First-principles data

DD-PBE0 predicts that V_O in a-In-Ga-Zn-O (In:Ga:Zn = 1:2:1) (structure 2, 171 atoms per cell, E_F = E_C, μ = ½E(O2)) (remark: a learned potential made the glass; not checked against measurements; corrected for the glass's own relaxation) has a formation energy of the most stable site plus percolation barrier for migration, charge +2 of 4.29 eV.

HISS predicts that V_O in a-In-Zn-O (In:Zn = 1:1) (structure 6, 162 atoms per cell, E_F = E_C, μ = ½E(O2)) (remark: a learned potential made the glass; not checked against measurements) has a formation energy of the most stable site plus percolation barrier for migration, charge +2 of 4.23 eV.

HSE06 gives an O vacancy in amorphous In-Ga-Zn oxide (In:Ga:Zn = 1:3:6) (154-atom sample no. 7, Fermi level at the conduction band minimum, against ½O2) (remark: a learned potential made the glass; not checked against measurements) a formation energy of the most stable site plus percolation barrier for migration, charge +2 of 4.65 eV.

DD-PBE0 predicts that interstitial H in amorphous In-Ga-Zn oxide (In:Ga:Zn = 3:2:1) (174-atom sample no. 4, Fermi level at the conduction band minimum, against ½H2) (remark: a learned potential made the glass; the activation energy is too high, to judge by measurements) has a formation energy of the most stable site plus percolation barrier for migration, charge +1 of 0.37 eV.

DD-PBE0 gives oxygen vacancy point defect in non-crystalline InGaZnO4 (structure 2, 168 atoms per cell, E_F = E_C, μ = ½E(O2)) (remark: a learned potential made the glass; not checked against measurements) a formation energy of the most stable site plus percolation barrier for migration, charge +2 of 4.30 eV.

HISS predicts that H interstitial in 2:1:3 (In:Ga:Zn) amorphous In-Ga-Zn oxide (sample mean, E_F at the conduction-band edge, referenced to ½H2) (remark: a learned potential made the glass; the activation energy is too high, to judge by measurements) has a formation energy of the most stable site plus percolation barrier for migration, charge +1 of 0.46 eV.

HSE06 (relaxed in HSE06) gives amorphous indium zinc oxide (In:Zn = 1:5 in atomic ratio) with interstitial hydrogen (structure 1, 150 atoms per cell, E_F = E_C, μ = ½E(H2)) (remark: a learned potential made the glass; the activation energy is too high, to judge by measurements) a formation energy of the most stable site plus percolation barrier for migration, charge +1 of 0.14 eV.

HSE06 (relaxed in HSE06) gives H interstitial in 2:3:1 (In:Ga:Zn) amorphous In-Ga-Zn oxide (structure 4, 174 atoms per cell, E_F = E_C, μ = ½E(H2)) (remark: a learned potential made the glass; the activation energy is too high, to judge by measurements) a formation energy of the most stable site plus percolation barrier for migration, charge +1 of 0.33 eV.

HSE06 (relaxed in HSE06) predicts that a-Ga2O3:H_i (structure 5, 180 atoms per cell, E_F = E_C, μ = ½E(H2)) (remark: a learned potential made the glass; the activation energy is too high, to judge by measurements) has a formation energy of the most stable site plus percolation barrier for migration, charge +1 of 1.24 eV.

HSE06 (relaxed in HSE06) predicts that amorphous gallium zinc oxide (Ga:Zn = 1:2 in atomic ratio) with interstitial hydrogen (structure 7, 156 atoms per cell, E_F = E_C, μ = ½E(H2)) (remark: a learned potential made the glass; the activation energy is too high, to judge by measurements) has a formation energy of the most stable site plus percolation barrier for migration, charge +1 of 0.53 eV.

HSE06 (relaxed in HSE06) gives an O vacancy in amorphous Ga-Zn oxide (Ga:Zn = 1:1) (162-atom sample no. 2, Fermi level at the conduction band minimum, against ½O2) (remark: a learned potential made the glass; not checked against measurements; corrected for the glass's own relaxation) a formation energy of the most stable site plus percolation barrier for migration, charge +2 of 4.53 eV.

HSE06 (relaxed in HSE06) gives H interstitial in 4:2:3 (In:Ga:Zn) amorphous In-Ga-Zn oxide (structure 2, 168 atoms per cell, E_F = E_C, μ = ½E(H2)) (remark: a learned potential made the glass; the activation energy is too high, to judge by measurements) a formation energy of the most stable site plus percolation barrier for migration, charge +1 of 0.12 eV.

DD-PBE0 predicts that H interstitial in 3:1:2 (In:Ga:Zn) amorphous In-Ga-Zn oxide (sample mean, E_F at the conduction-band edge, referenced to ½H2) (remark: a learned potential made the glass; the activation energy is too high, to judge by measurements) has a formation energy of the most stable site plus percolation barrier for migration, charge +1 of 0.33 eV.

HSE06 gives an O vacancy in amorphous In-Ga oxide (In:Ga = 3:1) (180-atom sample no. 5, Fermi level at the conduction band minimum, against ½O2) (remark: a learned potential made the glass; not checked against measurements; corrected for the glass's own relaxation) a formation energy of the most stable site plus percolation barrier for migration, charge +2 of 2.52 eV.

DD-PBE0 predicts that an O vacancy in amorphous Ga-Zn oxide (Ga:Zn = 1:5) (150-atom sample no. 4, Fermi level at the conduction band minimum, against ½O2) (remark: a learned potential made the glass; not checked against measurements) has a formation energy of the most stable site plus percolation barrier for migration, charge +2 of 5.60 eV.

HSE06 (relaxed in HSE06) predicts that V_O in a-In-Ga-O (In:Ga = 1:2) (structure 7, 180 atoms per cell, E_F = E_C, μ = ½E(O2)) (remark: a learned potential made the glass; not checked against measurements) has a formation energy of the most stable site plus percolation barrier for migration, charge +2 of 4.14 eV.

HISS predicts that V_O in a-In-Ga-Zn-O (In:Ga:Zn = 1:3:2) (structure 7, 168 atoms per cell, E_F = E_C, μ = ½E(O2)) (remark: a learned potential made the glass; not checked against measurements) has a formation energy of the most stable site plus percolation barrier for migration, charge +2 of 5.72 eV.

HSE06 (relaxed in HSE06) gives an O vacancy in amorphous In-Ga oxide (In:Ga = 1:5) (180-atom sample no. 7, Fermi level at the conduction band minimum, against ½O2) (remark: a learned potential made the glass; not checked against measurements) a formation energy of the most stable site plus percolation barrier for migration, charge +2 of 4.25 eV.

HISS predicts that amorphous indium zinc oxide (In:Zn = 1:2 in atomic ratio) with interstitial hydrogen (structure 3, 156 atoms per cell, E_F = E_C, μ = ½E(H2)) (remark: a learned potential made the glass; the activation energy is too high, to judge by measurements; the highest saddle's energy is only estimated) has a formation energy of the most stable site plus percolation barrier for migration, charge +1 of 0.39 eV.

DD-PBE0 gives amorphous indium zinc oxide (In:Zn = 5:1 in atomic ratio) with interstitial hydrogen (structure 5, 174 atoms per cell, E_F = E_C, μ = ½E(H2)) (remark: a learned potential made the glass; the activation energy is too high, to judge by measurements) a formation energy of the most stable site plus percolation barrier for migration, charge +1 of 0.04 eV.

HISS predicts that interstitial H in amorphous In-Ga oxide (In:Ga = 2:1) (180-atom sample no. 3, Fermi level at the conduction band minimum, against ½H2) (remark: a learned potential made the glass; the activation energy is too high, to judge by measurements) has a formation energy of the most stable site plus percolation barrier for migration, charge +1 of 0.39 eV.

r2SCAN gives interstitial H in amorphous In-Ga-Zn oxide (In:Ga:Zn = 10:1:1) (177-atom sample no. 3, Fermi level at the conduction band minimum, against ½H2) (remark: a learned potential made the glass; the activation energy is too high, to judge by measurements) a formation energy of the most stable site plus percolation barrier for migration, charge +1 of -0.43 eV.

DD-PBE0 predicts that H interstitial in 5:1:6 (In:Ga:Zn) amorphous In-Ga-Zn oxide (sample mean, E_F at the conduction-band edge, referenced to ½H2) (remark: a learned potential made the glass; the activation energy is too high, to judge by measurements) has a formation energy of the most stable site plus percolation barrier for migration, charge +1 of 0.30 eV.

HISS gives H interstitial in 1:4:1 (In:Ga:Zn) amorphous In-Ga-Zn oxide (structure 8, 174 atoms per cell, E_F = E_C, μ = ½E(H2)) (remark: a learned potential made the glass; the activation energy is too high, to judge by measurements) a formation energy of the most stable site plus percolation barrier for migration, charge +1 of 1.35 eV.